Computed values

| crystal | system | method | remark | s-orbital spin population in the atom's PAW sphere [electrons] | spin-up minus spin-down p occupancy of the atom's PAW sphere [electrons] | d component of the site-projected spin magnetisation (PAW sphere) [electrons] |
|---|---|---|---|---|---|---|
| amorphous InGaZnO4 (cooled at 3 K/ps) | Ga atom (neighbours O at 1.80 and 1.85 Å; H at 1.68 Å; nearest metal Zn at 2.77 Å; 1.66 Å from the defect) with the most spin in its sphere at an O vacancy holding one H (charge 0; as H on metal; the missing O was bonded to 2 In and 1 Ga; nearest metals Ga at 1.7 Å, In at 2.0 Å, In at 2.4 Å, Ga at 3.3 Å and Zn at 3.4 Å) | r²SCAN | a learned potential made the glass; it may ionize in a larger cell; this form is never the stable one in HSE06 | 0.102 | 0.104 | 0.009 |